Simulation summary

* reduced-density amorphous InGaZnO₄ (ρ = 4.75 g cm⁻³), O atom (bonded to 1 In, 1 Ga and 2 Zn; 3.20 Å from the defect) at interstitial H (charge -1; as H on metal; nearest metals Ga at 1.6 Å, In at 2.9 Å, Zn at 2.9 Å, In at 3.1 Å and Zn at 3.1 Å): LAK on r²SCAN geometries (remark: such values missed their lab check; a learned potential made the glass; the structure isn't a minimum in HSE06; usually not the lowest form at this charge; includes a lasting rearrangement of the glass) nuclear quadrupole coupling constant C_Q of ¹⁷O -2.65 MHz